Calculations on the (0001) surface of Li3SrMnN3 (space group R-3) (ending in 3 Li over 3 N, from the bulk band edges) with HSE06 yield an electron affinity χ of 0.65 eV. With r²SCAN+rVV10 with HSE06 band edges, we obtain for N on S's site in AgBiP2S6 (space group P-1) (site 2i at 0.32 0.3 0.03, in the growth that favours it most) (remark: further charges may be stable) a formation energy in the +1 charge state with the Fermi level at the valence band maximum of 3.04 eV, a formation energy in the 0 charge state with the Fermi level at the valence band maximum of 2.68 eV, a formation energy in the -1 charge state with the Fermi level at the valence band maximum of 2.85 eV, a formation energy in the -2 charge state with the Fermi level at the valence band maximum of 5.16 eV and a formation energy in the -3 charge state with the Fermi level at the valence band maximum of 7.20 eV. With r²SCAN on a learned potential's paths, we obtain for migration of the Mg interstitial in pseudobrookite Ti2MgO5 (ion charge: 2, path: the easiest) an activation energy for migration of 0.96 eV. With HSE06, we obtain for a VBa2S4(010) slab (space group P2_1/m, no. 11) (terminated by a half layer of S over Ba2VS2 and 2 S, from the bulk band edges) an ionization potential (IP) of 5.35 eV. Calculations on Sc on Hf's site next to Y on Hf's site in monoclinic HfO2 (space group P21/c) with PBE0 (remark: the host may rearrange around Sc_Hf–Y_Hf(+2); the host may rearrange around Sc_Hf(+1); the host may rearrange around Y_Hf(+1)) yield a binding energy of the complex (isolated defects minus complex) for (Sc_Hf-Y_Hf)•• formed from Sc_Hf• + Y_Hf• of 1.17 eV. With HSE06, we obtain for Ca on Ga's site next to a vacancy of Ga in beta-Ga2O3 (space group C2/m) (remark: Ca_Ga–v_Ga can rearrange into a lower defect) a metastable (2+/+) double donor level above the valence band of 0.59 eV, a metastable (2+/+) double donor level below the conduction band of 3.60 eV, a metastable (−/2−) double acceptor level above the valence band of 2.50 eV and a metastable (−/2−) double acceptor level below the conduction band of 1.68 eV. Calculations on a Fe2B7(100) slab (space group Pbam, no. 55) (terminated by FeB3 over 2 B) with r2SCAN yield a local magnetic moment of the topmost Fe atoms of 2.12 Bohr magnetons. With HSE06, we obtain for S vacancy in 2H-MoS2 (space group P63/mmc) (remark: The perfect crystal gains by a distortion that a defect or a carrier set off in another calculation, so it is probably unstable at 0 K, and these numbers are for the undistorted form) a (0/−) acceptor level above the valence band of 0.86 eV and a (0/−) acceptor level below the conduction band of 0.49 eV.